Calculated properties

We ran r²SCAN on AuNi4 [#12] and found that its lowest zone-center optical phonon frequency (negative if imaginary) is 54.24 1/cm. We ran PET-OMat-S (machine-learned potential) on Ni3Ca2P4 [#115] and found that its lowest zone-center optical phonon frequency (negative if imaginary) is 116.6 1/cm. When Ga3InP4 [#38] is calculated with GGA-PBEsol, the lowest zone-center optical phonon frequency (negative if imaginary) is 57.91 1/cm, the average κL at room temperature is 44.85 W/m·K and the Tr(κL)/3 at room temperature with zero isotopic mass variance is 46.61 W/m·K. We ran optB88-vdW on TaGe2 [Fddd] and found that its lowest zone-center optical phonon frequency (negative if imaginary) is 77.75 1/cm. When ZrTiAg [I4mm] is calculated with PET-OMat-S (machine-learned potential), the lowest zone-center optical phonon frequency (negative if imaginary) is 114.6 1/cm. We ran GGA-PBEsol on PbIrHfLi [#216] and found that its lowest zone-center optical phonon frequency (negative if imaginary) is 133.4 1/cm and its extraordinary minus ordinary refractive index is 0.000. We ran r²SCAN on Sr6S5Se [#12] and found that its lowest zone-center optical phonon frequency (negative if imaginary) is 97.50 1/cm, its average κL at room temperature is 7.388 W/m·K and its Tr(κL)/3 at room temperature with zero isotopic mass variance is 7.450 W/m·K. We ran GGA-PBEsol on RuV3N [#221] and found that its lowest zone-center optical phonon frequency (negative if imaginary) is 117.6 1/cm. When AlCaNaH6 [#216] (fixed NaSrAlH6 cell) is calculated with r²SCAN, the lowest zone-center optical phonon frequency (negative if imaginary) is -439.0 1/cm, the direction-averaged optical dielectric constant is 3.653, the long-wavelength refractive index n∞ averaged over polarisation directions is 1.911 and the extraordinary minus ordinary refractive index is 0.000. We ran GGA-PBEsol on Al4BaGe2Si [#123] and found that its lowest zone-center optical phonon frequency (negative if imaginary) is 67.10 1/cm, its phonon-limited basal-plane resistivity at room temperature is 19.41 uOhm cm, its phonon resistivity ρph parallel to c at room temperature is 112.1 uOhm cm, its λep is 0.646 and its electronic mean free path at room temperature is 7.706 nm. We ran r²SCAN on Ru2LaSb2 [#139] and found that its lowest zone-center optical phonon frequency (negative if imaginary) is 84.48 1/cm, its phonon-limited basal-plane resistivity at room temperature is 52.56 uOhm cm, its phonon resistivity ρph parallel to c at room temperature is 15.91 uOhm cm, its λep is 0.294 and its electronic mean free path at room temperature is 7.505 nm. When TaScY [#107] is calculated with GGA-PBEsol, the lowest zone-center optical phonon frequency (negative if imaginary) is 89.13 1/cm. We ran r2SCAN+D3(BJ) on Sr4OSe3 [#166] and found that its lowest zone-center optical phonon frequency (negative if imaginary) is 59.65 1/cm, its long-wavelength refractive index n∞ averaged over polarisation directions is 2.153 and its extraordinary minus ordinary refractive index is 0.004. When Al2GaN3 [#119] (+1.6% uniaxial deformation along [100]) is calculated with GGA-PBEsol, the lowest zone-center optical phonon frequency (negative if imaginary) is 212.3 1/cm, the average κL at room temperature is 111.2 W/m·K, the lattice thermal conductivity perpendicular to the c axis at room temperature is 130.8 W/m·K and the Tr(κL)/3 at room temperature with zero isotopic mass variance is 116.0 W/m·K. We ran r2SCAN+D3(BJ) on Na2AsPS4 [#1] (+2% uniaxial deformation along [001]) and found that its lowest zone-center optical phonon frequency (negative if imaginary) is 63.41 1/cm, its direction-averaged optical dielectric constant is 5.118 and its long-wavelength refractive index n∞ averaged over polarisation directions is 2.262. We ran GGA-PBEsol on A15 AuTa3 (-0.5% biaxial strain parallel to (001)) and found that its lowest zone-center optical phonon frequency (negative if imaginary) is 73.83 1/cm. We ran r²SCAN on In4NP2As [#160] (external pressure of 6 GPa) and found that its lowest zone-center optical phonon frequency (negative if imaginary) is 30.88 1/cm. We ran r²SCAN on CsLiTeO4 [F-43m] and found that its lowest zone-center optical phonon frequency (negative if imaginary) is -97.81 1/cm, its direction-averaged optical dielectric constant is 2.369, its long-wavelength refractive index n∞ averaged over polarisation directions is 1.539 and its extraordinary minus ordinary refractive index is 0.000. We ran r²SCAN on Lu2C3N6 [#155] (+1.5% biaxial strain parallel to (10-10)) and found that its lowest zone-center optical phonon frequency (negative if imaginary) is 86.96 1/cm, its direction-averaged optical dielectric constant is 3.671 and its long-wavelength refractive index n∞ averaged over polarisation directions is 1.916. When BaPdInSn [R3m] is calculated with PET-OMat-S (machine-learned potential), the lowest zone-center optical phonon frequency (negative if imaginary) is 69.04 1/cm. We ran GGA-PBEsol on HfRb2Br4I2 [#12] (+2.4% uniaxial deformation along [010]) and found that its lowest zone-center optical phonon frequency (negative if imaginary) is 15.99 1/cm, its direction-averaged optical dielectric constant is 3.708 and its long-wavelength refractive index n∞ averaged over polarisation directions is 1.926. When Pt3Ir [#123] is calculated with r²SCAN, the lowest zone-center optical phonon frequency (negative if imaginary) is 77.00 1/cm. We ran HISS on HfCd6O8 [#225] and found that its lowest zone-center optical phonon frequency (negative if imaginary) is 55.26 1/cm. We ran GFN1-xTB (tight binding) on Si3CGe2 [#119] (ε = -3.6% along [110], all other strain components zero) and found that its lowest zone-center optical phonon frequency (negative if imaginary) is 77.42 1/cm.